Computed values

(101) face of α-cristobalite (SiO2) bearing 4.9 single silanols (≡Si–OH) per square nanometre, reaction O-H* + Ge2H6 → O-GeH3* + GeH4 (first ligand exchange; GeH3 = germyl), 1.63 nm² supercell by HSE06-D3(BJ)//r²SCAN+rVV10 with a CCSD(T) cluster correction (remark: not checked against measurements) -> binding energy of the reactant to the surface (negative if bound) -0.42 eV, E_rxn (non-interacting reactants to non-interacting products) -0.13 eV, reaction energy ΔE from non-interacting reactants to adsorbed products, desorption not included -0.39 eV, energy required to desorb the gaseous product 0.27 eV
mono-Cl-terminated Si(111), one Cl per top-layer Si, etch step (*Si)3SiCl + F(g) → Si-F-Si, with the radical bridging the two atoms whose bond has parted (F• breaking the Si-Si back bond), 1.15 nm² surface cell by RPBE//r²SCAN+rVV10 (remark: not checked against measurements; the gas has taken charge in one state, which semilocal DFT tends to put too low) -> adsorption energy E_ads prior to reaction, with negative values for exothermic adsorption -0.54 eV
mono-F-terminated Ge(111), one F per top-layer Ge, etch step (*Ge)3GeF + NH3(g) → (*Ge)3Ge(NH2) + HF(g) (NH3 replacing F), 1.25 nm² surface cell by r²SCAN+rVV10 (remark: not checked against measurements) -> adsorption energy E_ads prior to reaction, with negative values for exothermic adsorption -0.85 eV, energy of the separated products relative to the separated reactants 0.23 eV, final-state energy before desorption, relative to the separated reactants -0.30 eV, energy change on desorption of the gaseous product 0.53 eV